DFT results

At the DFT (PBEsol) level, YAlGe (space group Cmcm) (r2SCAN structure, axes a < c < b) shows a ballistic conductance per unit area across the (001) plane of 0.338 ×10¹⁵ S/m², a ballistic conductance per unit area across the (100) plane of 0.454 ×10¹⁵ S/m², a ballistic conductance per unit area across the (010) plane of 0.277 ×10¹⁵ S/m², a ballistic conductance per unit area across the (110) plane of 0.434 ×10¹⁵ S/m², a ballistic conductance per unit area across the (101) plane of 0.406 ×10¹⁵ S/m² and a ballistic conductance per unit area across the (011) plane of 0.332 ×10¹⁵ S/m².
At the r2SCAN meta-GGA level, CaPtIn (space group Pnma) (structure optimized with r2SCAN, axes chosen so that c > a > b) shows a ballistic conductance per unit area across the (111) plane of 0.508 ×10¹⁵ S/m².
At the LAK level, WPt2 (space group Immm) (r2SCAN structure, axes a < b < c) shows a ballistic conductance per unit area across the (111) plane of 1.02 ×10¹⁵ S/m².
According to LAK, Al5W (space group P6322) (remark: not checked against measurements) has a ballistic conductance per unit area across the (0001) plane of 0.284 ×10¹⁵ S/m², a ballistic conductance per unit area across the (10-10) plane of 0.324 ×10¹⁵ S/m², a ballistic conductance per unit area across the (11-20) plane of 0.331 ×10¹⁵ S/m², a ballistic conductance per unit area across the (10-11) plane of 0.311 ×10¹⁵ S/m² and a mean ballistic G/A, averaged over all planes of 0.310 ×10¹⁵ S/m².
At the DFT (PBEsol) level, CaNiN (calcium nickel nitride) (space group P42/mmc) (remark: not checked against measurements) shows a ballistic conductance per unit area across the (001) plane of 0.0732 ×10¹⁵ S/m², a ballistic conductance per unit area across the (100) plane of 0.606 ×10¹⁵ S/m², a ballistic conductance per unit area across the (110) plane of 0.733 ×10¹⁵ S/m², a ballistic conductance per unit area across the (101) plane of 0.544 ×10¹⁵ S/m², a ballistic conductance per unit area across the (111) plane of 0.692 ×10¹⁵ S/m² and a mean ballistic G/A, averaged over all planes of 0.538 ×10¹⁵ S/m².
According to LAK, Cu3Ti-type Cu3Sn (DFT-r2SCAN optimised structure, a0 < c0 < b0) has a ballistic conductance per unit area across the (111) plane of 0.778 ×10¹⁵ S/m².
According to r2SCAN meta-GGA, HfCuSi (space group Pnma) (structure optimized with r2SCAN, axes chosen so that c > a > b) has a ballistic conductance per unit area across the (001) plane of 0.343 ×10¹⁵ S/m², a ballistic conductance per unit area across the (100) plane of 0.481 ×10¹⁵ S/m², a ballistic conductance per unit area across the (010) plane of 0.373 ×10¹⁵ S/m², a ballistic conductance per unit area across the (110) plane of 0.397 ×10¹⁵ S/m², a ballistic conductance per unit area across the (101) plane of 0.446 ×10¹⁵ S/m² and a ballistic conductance per unit area across the (011) plane of 0.371 ×10¹⁵ S/m².
At the RPBE level, NbIr (space group Pmma) (remark: not checked against measurements; the lattice has imaginary phonons at 295 K in one or more functionals) shows a ballistic conductance per unit area across the (001) plane of 0.805 ×10¹⁵ S/m², a ballistic conductance per unit area across the (100) plane of 0.688 ×10¹⁵ S/m², a ballistic conductance per unit area across the (010) plane of 0.944 ×10¹⁵ S/m², a ballistic conductance per unit area across the (110) plane of 0.952 ×10¹⁵ S/m², a ballistic conductance per unit area across the (101) plane of 0.814 ×10¹⁵ S/m² and a ballistic conductance per unit area across the (011) plane of 0.983 ×10¹⁵ S/m².
According to HSE06 hybrid DFT, LuCoC2 (space group Amm2) (r²SCAN geometry, a < b < c setting) has a ballistic conductance per unit area across the (111) plane of 0.263 ×10¹⁵ S/m².
According to DFT (PBEsol), YNiSi (space group Pnma) (structure optimized with r2SCAN, axes chosen so that c > a > b) has a ballistic conductance per unit area across the (001) plane of 0.378 ×10¹⁵ S/m², a ballistic conductance per unit area across the (100) plane of 0.387 ×10¹⁵ S/m², a ballistic conductance per unit area across the (010) plane of 0.631 ×10¹⁵ S/m², a ballistic conductance per unit area across the (110) plane of 0.572 ×10¹⁵ S/m², a ballistic conductance per unit area across the (101) plane of 0.386 ×10¹⁵ S/m² and a ballistic conductance per unit area across the (011) plane of 0.591 ×10¹⁵ S/m².
According to LAK, MoSi2-type Ti2Pd (space group I4/mmm) (r²SCAN geometry) has a ballistic conductance per unit area across the (001) plane of 0.558 ×10¹⁵ S/m², a ballistic conductance per unit area across the (100) plane of 0.732 ×10¹⁵ S/m², a ballistic conductance per unit area across the (110) plane of 0.725 ×10¹⁵ S/m², a ballistic conductance per unit area across the (101) plane of 0.714 ×10¹⁵ S/m² and a ballistic conductance per unit area across the (111) plane of 0.719 ×10¹⁵ S/m².
According to LAK, BaOs2P2 (space group I4/mmm) (r²SCAN geometry) has a ballistic conductance per unit area across the (001) plane of 0.158 ×10¹⁵ S/m², a ballistic conductance per unit area across the (100) plane of 0.372 ×10¹⁵ S/m², a ballistic conductance per unit area across the (110) plane of 0.359 ×10¹⁵ S/m², a ballistic conductance per unit area across the (101) plane of 0.358 ×10¹⁵ S/m² and a ballistic conductance per unit area across the (111) plane of 0.352 ×10¹⁵ S/m².
According to LAK, HfNi3 (space group P63/mmc) (r²SCAN geometry) has a ballistic conductance per unit area across the (0001) plane of 0.256 ×10¹⁵ S/m², a ballistic conductance per unit area across the (10-10) plane of 0.137 ×10¹⁵ S/m², a ballistic conductance per unit area across the (11-20) plane of 0.138 ×10¹⁵ S/m² and a ballistic conductance per unit area across the (10-11) plane of 0.205 ×10¹⁵ S/m².
At the LAK level, YPd2Al (space group P63/mmc) (r2SCAN structure) shows a ballistic conductance per unit area across the (0001) plane of 0.517 ×10¹⁵ S/m², a ballistic conductance per unit area across the (10-10) plane of 0.714 ×10¹⁵ S/m², a ballistic conductance per unit area across the (11-20) plane of 0.691 ×10¹⁵ S/m² and a ballistic conductance per unit area across the (10-11) plane of 0.700 ×10¹⁵ S/m².
At the r2SCAN meta-GGA level, Lu2Au2In (space group P4/mbm) (r²SCAN geometry) shows a ballistic conductance per unit area across the (001) plane of 0.647 ×10¹⁵ S/m², a ballistic conductance per unit area across the (100) plane of 0.319 ×10¹⁵ S/m², a ballistic conductance per unit area across the (110) plane of 0.306 ×10¹⁵ S/m², a ballistic conductance per unit area across the (101) plane of 0.623 ×10¹⁵ S/m² and a ballistic conductance per unit area across the (111) plane of 0.602 ×10¹⁵ S/m².
At the r2SCAN meta-GGA level, CaNiGe2 (space group Cmcm) (r2SCAN-optimized geometry with lattice parameters c < a < b) shows a ballistic conductance per unit area across the (111) plane of 0.599 ×10¹⁵ S/m².